Calculated properties

vdW-DF-cx predicts that MgPb2Se3 in P-3m1, no. 164 has a theoretical bandgap energy of 0.42 eV.
HISS gives YbRu2P2 in I4/mmm a theoretical bandgap energy of 0.00 eV.